Computed values

- Mg2SiO4 [Cmc21], Se substituting for Mg (6-fold site), 1 in 20: HSE06 calculated width of the largest electronic gap close to EF 4.179 eV, calculated gap between the highest occupied and lowest unoccupied levels 4.179 eV [experiment: undoped Mg2SiO4 (forsterite, olivine, Pnma): band gap 8.8 eV (approximate)]
- YScIn2N4 [No. 12]: DD-r²SCANH calculated width of the largest electronic gap close to EF 2.279 eV, calculated gap between the highest occupied and lowest unoccupied levels 2.279 eV
- SrSnO3 [Imma], Ag substituting for Sn, 25% Ag: HSE06 (remark: doubtful: the cell isn't fully relaxed) calculated width of the largest electronic gap close to EF 1.043 eV, calculated gap between the highest occupied and lowest unoccupied levels 0.000 eV, M_tot per cell 0.750 μ_B, largest local magnetic moment (spin contribution) 0.320 μ_B [experiment: undoped SrSnO3 (orthorhombic perovskite, Pnma): band gap 4.27 eV (indirect)]
- In4PAsSb2 [No. 156]: r²SCAN0 calculated width of the largest electronic gap close to EF 0.315 eV, calculated gap between the highest occupied and lowest unoccupied levels 0.315 eV
- pyrite PtN2, Pb_Pt, 1 of 16 replaced: HSE06 calculated width of the largest electronic gap close to EF 2.072 eV, calculated gap between the highest occupied and lowest unoccupied levels 2.072 eV
- K3ReC4N4O2 [No. 2], Vac_O^0, periodic cell with 28 atoms: DD-r²SCANH calculated width of the largest electronic gap close to EF 4.006 eV, calculated gap between the highest occupied and lowest unoccupied levels 4.006 eV, M_tot per cell 2 μ_B
- Al3PSb2 [No. 156]: TASK calculated width of the largest electronic gap close to EF 1.498 eV, calculated gap between the highest occupied and lowest unoccupied levels 1.498 eV
- Ag2AuGaF6 [C2/m], neutral Au-on-Ag antisite, 30-atom cell: HSE06 calculated width of the largest electronic gap close to EF 2.234 eV, calculated gap between the highest occupied and lowest unoccupied levels 2.234 eV